Computed values

cubic yttrium sesquioxide (Ia-3, no. 206), complex of Zr substituting for Y and an O self-interstitial, C1-symmetric defect with net charge -2 | HSE06 at r2SCAN's lattice | bond length O-Zr (at the defect) 2.057 Å